Computed values

| formula | case | method | remark | result |
|---|---|---|---|---|
| P located at the Σ5 (001) twist grain boundary of fcc Rh | best interstitial site found, one segregated atom per 0.72 nm² of boundary plane | DFT-r2SCAN | this method missed its lab check | ΔE_seg (bulk Rh substitutional reference, negative = exothermic segregation) -1.27 eV |
| Ta segregant at the O-terminated Rh(111)/SiO₂(0001) coincidence interface (SiO₂ as α-quartz) | one impurity atom per 0.81 nm², near-coincidence match of 13:4 surface cells, in-plane rotation 13.9°, misfit accommodated by straining SiO₂ -1.5% and -1.5% | DFT-PBEsol | not checked against measurements; an idealized interface, with no sites tried inside the SiO2 | segregation energy at the preferred site with respect to the substitutional position in bulk Rh (negative = exothermic) -1.80 eV |
| W segregant at the coincidence interface between Rh(111) and β-Si₃N₄(0001) | solute occupying an Rh site 0.8 Å from the interface plane, one per 1.56 nm², surface cells matched 25:3, rotated by 30°, Si₃N₄ strained 2% and 2% | DFT-r2SCAN | not checked against measurements; an idealized interface, with no sites tried inside the Si3N4 | ΔE_seg (bulk Rh substitutional reference, negative = exothermic segregation) -0.09 eV |
| Cu at the Rh(111)/TiN(111) coincidence interface with Ti-terminated TiN | solute at the most open of the Rh sites, 1.00 nm² of interface per solute, matching 16:13 surface unit cells, rotated 13.9°, TiN at -0.4% and -0.4% strain | DFT-r2SCAN | not checked against measurements; an idealized interface, with no sites tried inside the TiN | ΔE_seg (bulk Rh substitutional reference, negative = exothermic segregation) 0.13 eV |
| Cu at the Rh(111)/3C-SiC(111) coincidence interface with Si-terminated SiC | one impurity atom per 0.75 nm², near-coincidence match of 4:3 surface cells, in-plane rotation 30°, misfit accommodated by straining SiC 0.7% and 0.7% | RPBE | not checked against measurements; an idealized interface, with no sites tried inside the SiC | segregation energy at the preferred site with respect to the substitutional position in bulk Rh (negative = exothermic) -0.22 eV |
| Ni at the coincidence interface of Rh(111) with Al-terminated α-Al2O3(0001) | one solute atom per 0.75 nm², matched at 3:1 surface cells, rotated by 30°, Al2O3 strained by -2.2% and -2.2% | DFT-PBEsol | not checked against measurements; an idealized interface, with no sites tried inside the Al2O3; the cell's two interfaces act on each other across the thin layer | segregation energy at the preferred site with respect to the substitutional position in bulk Rh (negative = exothermic) -0.17 eV |
| Si at the coherent interface of Rh(111) with Ru(0001) | one solute atom per 0.75 nm², matched at 1:1 surface cells, rotated by 0°, Ru strained by -0.6% and -0.6% | DFT-PBEsol | not checked against measurements; an idealized interface, with no sites tried inside the Ru | segregation energy at the preferred site with respect to the substitutional position in bulk Rh (negative = exothermic) 0.03 eV |
| Al at the coincidence interface between Rh(111) and bcc Ta(110) | one solute per 0.75 nm² of interface, lattice-matched at 6:5 surface cells with a 19.5° twist, mismatch strain of -0.4% and -2.4% taken up by Ta | RPBE | not checked against measurements; an idealized interface, with no sites tried inside the Ta | segregation energy at the preferred site with respect to the substitutional position in bulk Rh (negative = exothermic) -0.05 eV |
| S at the Rh(111)/TaN(0001) coincidence interface with N-terminated WC-type TaN | solute at the most open of the Rh sites, 1.00 nm² of interface per solute, matching 16:13 surface unit cells, rotated 13.9°, TaN at 1.5% and 1.5% strain | DFT-r2SCAN | not checked against measurements; an idealized interface, with no sites tried inside the TaN | ΔE_seg (bulk Rh substitutional reference, negative = exothermic segregation) -0.10 eV |